{"formula": "Y3RhIn2Al3", "sg": "P31m", "case": "Si substituting for Al, 1 in 9", "xc": "SevenNet-0 (machine-learned potential)", "ΔE_sub [eV]": 0.09}
{"formula": "Ba3LaSn2O9", "sg": "P-3m1", "case": "Al(Sn), 1 in 4", "xc": "DFT-PBEsol", "ΔE_sub [eV]": -1.23}
{"formula": "Cd2InVAs4", "sg": "I-4", "case": "Ti(V), 1 in 4", "xc": "DFT-PBEsol", "ΔE_sub [eV]": -0.69}
{"formula": "monoclinic LaTaO4", "sg": "P21/c", "case": "Hf substituting for La, 1 in 4", "xc": "DFT-r2SCAN", "remark": "doubtful", "ΔE_sub [eV]": 2.26}
{"formula": "anti-rutile dititanium nitride", "case": "Ta(Ti), 1 in 16", "xc": "r2SCAN+SOC", "ΔE_sub [eV]": 0.70}
{"formula": "ZrCuGe2", "sg": "P4/nmm", "case": "Si(Ge) (4-fold site), 1 in 16", "xc": "GAM", "remark": "doubtful: it includes the strain energy of another functional's geometry", "ΔE_sub [eV]": -0.44}
{"formula": "ordered Hf0.25Zr0.25Ti0.5N", "sg": "P4mm", "case": "Nb(Ti) (site 2 of 2), 1 in 8", "xc": "DFT-HSE06", "remark": "doubtful: it includes the strain energy of another functional's geometry", "ΔE_sub [eV]": 1.24}
{"formula": "Al4Zr2C5", "sg": "R-3m", "case": "Pb(Zr), 1 in 6", "xc": "PET-OMAD-S (machine-learned potential)", "ΔE_sub [eV]": 6.86}